c-silicon, Ga_Si–Niᵢ complex, net spin 1 μB at charge 0 and 0 μB at charge -1
functional: HISS
remark: this method missed its lab check
trap level E_t − E_v (0/-): 0.96 eV
trap depth E_c − E_t (0/-): 0.46 eV

Zn at the Σ27(115)[11̄0] STGB in fcc Cu, substituting for Cu 1.0 Å from the boundary plane, one solute atom per 1.00 nm²
functional: r2SCAN meta-GGA
remark: this method missed its lab check
dopant or impurity segregation energy, bulk Cu substitutional site as zero (negative if trapped): -0.06 eV

adsorbed cyclo-CH(SiH₃)CHCHCHCH on the Si-terminated (210) surface of HfSi (indexed with b < c < a)
functional: rev-vdW-DF2
ΔZPE of adsorption: -0.01 eV
Bader charge on the adsorbate (net): -0.70 e
ΔWF on adsorption, 1.07 nm² per adsorbate: -0.24 eV
top harmonic vibrational frequency of the adsorbed species: 3135 cm-1

α-Al2O3 in R-3c, Nb on Al's site, charge 0, spin 1, about C3 symmetry, nucleus: Al with 6 O at 1.84 to 1.98 Å, 3.57 Å from the atom with the most spin, mean of 3 alike
functional: HSE06 hybrid DFT
remark: the isotropic part lacks core polarization
principal ²⁷Al hyperfine coupling of smallest magnitude: 7.18 MHz
principal ²⁷Al hyperfine coupling of second-largest magnitude: 7.29 MHz
largest-magnitude principal component of A(²⁷Al): 9.31 MHz